First-principles data

Compound & Case & Functional & Remark & Result \\
\hline
H$_{2}$PO$_{4}$⁻-mediated Si–O bond scission in the SiO$_{2}$ model cluster Si(OH)$_{2}$F-OSi(OH)$_{3}$ in water & 3 further explicit waters, etchant at 1 mol/L, associative path & LC-ωPBE-D3(BJ)/SMD//B3LYP-D4 & this method missed its lab check & Gibbs free energy of activation ΔG‡ at 25 °C for the greatest climb from the reactants or any previously reached minimum 48.7 kJ/mol; per-bond log10 TST rate (rate in s⁻¹) for 1 M etchant at T = 25 °C 4.3 \\
aqueous cleavage of the Ge-S bond of Ge(OH)3-SGeH3 (a cluster model of sulfur-passivated germanium) by acid hydrolysis with H3O⁺ & 3 further explicit waters, etchant at 1 mol/L, associative path & ωB97M-V/SMD//B3LYP-D4 & this method missed its lab check; probably too high, as the hydronium must stay beside the bond & Gibbs free energy of activation ΔG‡ at 25 °C for the greatest climb from the reactants or any previously reached minimum 104.0 kJ/mol; per-bond log10 TST rate (rate in s⁻¹) for 1 M etchant at T = 25 °C -5.4; log10 of the bimolecular Eyring rate constant per bond (L mol⁻¹ s⁻¹, 25 °C, dilute limit) -5.4 \\
the aqueous cleavage of the Si-Ge bond of SiF3-GeH3 (a cluster model of SiGe) by water & 3 further explicit waters, in pure water, associative path & ωB97M-V/SMD//B3LYP-D4 & this method missed its lab check; ωB97M-V's barriers for Ge and SiGe are far above those from measured etch rates & Gibbs free energy of activation ΔG‡ at 25 °C for the greatest climb from the reactants or any previously reached minimum 76.2 kJ/mol; log10 of the Eyring rate constant per bond (s⁻¹) in pure water at 25 °C -0.6 \\
Si-O bond breaking by H2O in the water-solvated Si(OH)$_{3}$-OSiH$_{3}$ cluster model of SiO$_{2}$ & 1 further explicit water, in pure water, an alternative to the lowest path found, associative path & ωB97M-V/SMD//B3LYP-D4 & this method missed its lab check & Gibbs free energy of activation ΔG‡ at 25 °C for the greatest climb from the reactants or any previously reached minimum 116.6 kJ/mol \\